DFT results

Calculations on an O atom (neighbours Ga at 1.85 Å (which has 4 O), Ga at 1.85 Å (3 O), In at 2.14 Å (6 O); 2.84 Å from the defect) at an O vacancy holding one H (charge 0; as H on metal; the missing O was bonded to 1 In, 1 Ga and 2 Zn; nearest metals Ga at 2.0 Å, Zn at 2.2 Å, In at 2.3 Å, Zn at 2.4 Å and In at 3.5 Å) in am-InGaZnO<sub>4</sub> with HSE06 on r²SCAN geometries (remark: a learned potential made the glass; it may ionize in a larger cell; this form is never the stable one in HSE06) yield a net s spin on the atom (in its PAW sphere) of 0.007 electrons and a net p spin on the atom (in its PAW sphere) of 0.038 electrons.